First-principles data

compound & case & theory & remark & Zn 2p core-level binding energy shift relative to the Zn average in the defect-free film [eV] \\
\hline
amorphous InGaZnO4 of low density (4.75 g/cm³) & Zn atom (with a share of the trapped electrons; neighbours O at 1.93, 2.00 and 2.00 Å; nearest metal In at 2.49 Å; 2.43 Å from the defect) at interstitial H (charge -1; as a hydroxyl; nearest metals Zn at 2.4 Å, In at 2.7 Å, In at 2.8 Å, Zn at 2.9 Å and In at 2.9 Å) & HSE06 ΔSCF on r2SCAN geometries & not checked against measurements; a learned potential made the glass; metals trap two of the electrons, and in HSE06 such forms are almost never as stable as charge +1; includes a lasting rearrangement of the glass; without the cell's charged background, about 0.2 eV higher per unit of positive charge & -0.42 \\